DFT results

InGaZnO4 (amorphous, quench rate = 270 K/ps), O atom (neighbours Ga at 1.80 Å (which has 4 O), Zn at 1.94 Å (4 O), In at 2.12 Å (5 O)), defect-free, quenched sample 2 by LAK ΔSCF on r2SCAN geometries (remark: not checked against measurements; a learned potential made the glass) -> O 1s binding energy relative to the average for oxygen in the defect-free film 0.15 eV
(101)-oriented α-cristobalite SiO2 with a single-silanol surface concentration of 4.9 × 10¹⁴ cm⁻², O atom (in C4H10AlO4; bonded to 2 O) of the adsorbed product of the step O-AlMe(OiPr)* + O3 → O-Al(OiPr)(OOOMe)* (earlier: AlMe2(OiPr) monomer binds at O-H and loses Me as CH4), coverage 0.61 per nm² by PBEsol ΔSCF on r2SCAN+rVV10 geometries (remark: not checked against measurements; the product may have lower forms; less sure, as electrons probably drifted into a level that the hole pulls down) -> core-level O 1s binding-energy shift (relative to O bonded to 2 O in gaseous O3) -6.53 eV